* monoclinic cesium silver gold selenide (CsAgAu2Se2) (C2/m), neutral Au-on-Ag antisite defect (Au_{Ag}), 36-atom host supercell, chemical potentials taken from the elemental phases: GGA-PBEsol defect formation energy 0.09 eV
* orthorhombic nickel silicide (Ni5Si2) (Cccm), neutral Si monovacancy (V_{Si}), Si-rich environment, 28 atoms per supercell: LDA (remark: doubtful: it includes the strain energy of another functional's geometry) defect formation energy 3.64 eV
* tetragonal magnesium zinc sulfide (MgZn2S3) (I-4m2), neutral Cu interstitial (Cu_{i}), 30-atom host supercell, chemical potentials taken from the elemental phases: r²SCAN defect formation energy 3.13 eV
* tetragonal lanthanum nickel ruthenium germanide (LaNiRuGe2) (I-4m2), neutral Ge-on-Ni antisite defect (Ge_{Ni}), 25-atom host supercell, chemical potentials taken from the elemental phases: vdW-DF-C09 (remark: doubtful: it includes the strain energy of another functional's geometry) defect formation energy 1.27 eV
* tetragonal intermetallic Fe5GaAl2 (I4/mmm), neutral Fe monovacancy (V_{Fe}) (next to 8 Fe), 32-atom host supercell, chemical potentials taken from the elemental phases: BEEF-vdW (remark: doubtful: it includes the strain energy of another functional's geometry) defect formation energy 1.37 eV
* triclinic intermetallic Hf6Ir5Rh (P-1), neutral native Hf interstitial (Hf_{i}), 24-atom host supercell, chemical potentials taken from the elemental phases: PET-OMat-S (machine-learned potential) defect formation energy 5.10 eV
* tetragonal intermetallic AgInGa2 (P4/mmm), neutral Ag-on-In antisite defect (Ag_{In}), 32-atom host supercell, chemical potentials taken from the elemental phases: LDA (remark: doubtful: it includes the strain energy of another functional's geometry) defect formation energy 0.35 eV
* La2RhPtZn4 (Amm2), neutral La vacancy (13-fold site), 32-atom cell, from the pure elements: HSE (remark: doubtful: it includes the strain energy of another functional's geometry) defect formation energy 3.18 eV
* tetragonal indium aluminum phosphide (InAl3P4) (P-4m2), neutral native P interstitial (P_{i}), 64-atom host supercell, chemical potentials taken from the elemental phases: HSE (remark: doubtful: it includes the strain energy of another functional's geometry) defect formation energy 3.62 eV
* trigonal intermetallic V4Cr2Mn3 (P-3m1), neutral vanadium-on-Cr antisite defect, 36-atom host supercell, chemical potentials taken from the elemental phases: MACE-MPA-0 (machine-learned potential) defect formation energy -0.01 eV
* monoclinic MgCd4Se2Te3 (Cm), neutral Te-on-Cd antisite defect (Te_{Cd}) (site 4 of 4), 30-atom host supercell, chemical potentials taken from the elemental phases: r²SCAN defect formation energy 2.67 eV
* tetragonal intermetallic PtNi5Al6 (P4/mmm), neutral Ni monovacancy (V_{Ni}) (site 3 of 3), 48-atom host supercell, chemical potentials taken from the elemental phases: r²SCAN+rVV10 defect formation energy 1.30 eV
* TiSnS2Se2 (P3m1), neutral Ti vacancy (site 2 of 2), 48-atom cell, from the pure elements: PET-OMAD-S+D3(BJ) (machine-learned potential) (remark: doubtful: the cell, or its vacuum, may be too small for this result) defect formation energy 5.75 eV
* Nb2CN (P3m1), neutral Nb vacancy (site 2 of 4), 32-atom cell, from the pure elements: HSE (remark: doubtful: it includes the strain energy of another functional's geometry) defect formation energy 3.29 eV
* tetragonal calcium copper platinum germanide (CaCuPtGe2) (I-4m2), neutral Pt-on-Ge antisite defect (Pt_{Ge}), 25-atom host supercell, chemical potentials taken from the elemental phases: HSE (remark: doubtful: it includes the strain energy of another functional's geometry) defect formation energy 0.02 eV
* trigonal cesium gallium bismuth hydride (CsGaBiH) (P3m1), neutral Ga monovacancy (V_{Ga}), 36-atom host supercell, chemical potentials taken from the elemental phases: GGA-PBEsol (remark: doubtful) defect formation energy 1.28 eV